First-principles data

We ran r²SCAN on a Zn atom (bonded to 3 O; 3.50 Å from the defect) at an O vacancy holding two H (charge +2; as one H on metal and a hydroxyl; the missing O was bonded to 1 Ga and 3 Zn; nearest metals Ga at 1.8 Å, Zn at 1.9 Å, Zn at 2.5 Å, Ga at 3.2 Å and Zn at 3.2 Å) in Ga-Zn-O in the amorphous phase (Ga:Zn at. ratio 1:5) (remark: such values missed their lab check; a learned potential made the glass) and found that its ⁶⁷Zn quadrupolar coupling constant C_Q is 57.9 MHz and its quadrupolar asymmetry parameter η_Q is 0.17.